{"formula": "YTeCl", "sg": "Pmmn, #59", "xc": "r2SCAN+D4", "energy above competing phases [meV/atom]": 30}
{"formula": "Ba2CdSi2", "sg": "Immm", "xc": "r2SCAN+rVV10", "volume [Å³/atom]": 28.9}
{"formula": "KLaHg₂Se₄", "sg": "P3̄m1, #164", "xc": "r2SCAN+rVV10", "formation energy [eV/atom]": -1.11}
{"formula": "ordered Rb₀.₅Na₀.₅TaO₃", "sg": "R3m, #160", "xc": "HSE06", "computed band gap [eV]": 3.81}
{"formula": "Sc₂H₂S", "sg": "P3̄m1, #164", "xc": "r²SCAN", "phonon-limited resistivity at 300 K along the best direction [μΩ cm]": 10.96, "ratio of the highest to the lowest resistivity by direction": 1.61, "phonon-limited resistivity at 77 K by Ziman's formula in r2SCAN [μΩ cm]": 1.21, "rise of the phonon-limited resistivity with temperature at 300 K in r2SCAN [% per K]": 0.421, "Drude lifetime of the electrons at 300 K in r2SCAN [fs]": 29.3, "plasma energy in r2SCAN [eV]": 3.37}
{"formula": "LuRu₃B₂", "sg": "P6/mmm, #191", "xc": "PBEsol", "net magnetic moment [μB/atom]": 0.00}
{"formula": "potassium orthostannate (K₄SnO₄)", "sg": "P1̄, #2", "xc": "HSE06", "computed band gap [eV]": 4.06}
{"formula": "sodium sulfate (Na₂SO₄)", "sg": "P3̄m1, #164", "xc": "r2SCAN, of the electrons alone, at long wavelengths", "birefringence": 0.008, "refractive index": 1.503, "experiment": "Na2SO4 (Fddd): refractive index 1.48 (at 589 nm); Na2SO4 (thenardite, Fddd): size of the birefringence 0.015 (single crystal, at 589 nm)"}
{"formula": "MnNiAs₂", "sg": "P3̄m1, #164", "xc": "r²SCAN", "volume [Å³/atom]": 15.4}
{"formula": "PtHfSe₂S₂", "sg": "R3̄m, #166", "xc": "r2SCAN+D4", "density [g/cm³]": 7.14}
{"formula": "YMgIr4", "sg": "F-43m", "xc": "r²SCAN", "net magnetic moment [μB/atom]": 0.00}
{"formula": "ThSnSb", "sg": "P4/nmm, #129", "xc": "r2SCAN+rVV10", "net magnetic moment [μB/atom]": 0.00}
{"formula": "lithium hexafluoroferrate (Li₃FeF₆)", "sg": "R3, #146", "xc": "PBE+U", "density [g/cm³]": 3.03}
{"formula": "NaIn₂GaF₆", "sg": "Fm3̄m, #225", "xc": "HSE06", "computed band gap [eV]": 4.02}
{"formula": "K₂Au₂SnS₄", "sg": "P1̄, #2", "xc": "r2SCAN+rVV10 with independent particles and HSE06's gap", "electronic permittivity by independent particles": 5.08, "Abbe number": 12.6, "spread of the onset of absorption between polarisations [eV]": 0.21, "limiting solar efficiency of a film 500 nm thick [%]": 3.0, "absorption coefficient at 589 nm [per μm]": 0.00}
{"formula": "Y₃Pd₉B₂", "sg": "P4/mmm, #123", "xc": "r²SCAN", "root-mean-square Fermi velocity [10⁵ m/s]": 3.12, "ratio of the middle to the lowest plasma frequency": 1.6}
{"formula": "defect chalcopyrite zinc indium telluride", "xc": "r2SCAN+rVV10 with independent particles and HSE06's gap, at long wavelengths", "long-wave birefringence by independent particles": 0.056, "long-wave refractive index by independent particles": 2.94}
{"formula": "sodium hexafluorohafnate (Na₂HfF₆)", "sg": "P4₂/mnm, #136", "xc": "r²SCAN", "computed least direct gap [eV]": 8.00}
{"formula": "Cs₄AuCl₃", "sg": "P4/mmm, #123", "xc": "r2SCAN+rVV10", "density [g/cm³]": 4.97, "energy above competing phases [meV/atom]": 10, "cohesive energy [eV/atom]": 3.18}
{"formula": "MnVO3", "sg": "P-1", "xc": "r2SCAN+U", "volume [Å³/atom]": 10.6}
{"formula": "thallium hafnium chloride (Tl₂HfCl₆)", "sg": "Fm3̄m, #225", "xc": "r²SCAN", "computed band gap [eV]": 4.39}
{"formula": "InAlWO₆", "sg": "P4₂nm, #102", "xc": "HSE06", "net magnetic moment [μB/atom]": 0.00}
{"formula": "ordered K₀.₇Na₀.₃Cl", "sg": "R3̄m, #166", "xc": "r2SCAN, of the electrons alone, at long wavelengths", "refractive index": 1.518, "birefringence": 0.004}
{"formula": "ScHTeS", "sg": "Cmc2₁, #36", "xc": "HSE06+D3", "computed band gap [eV]": 0.79}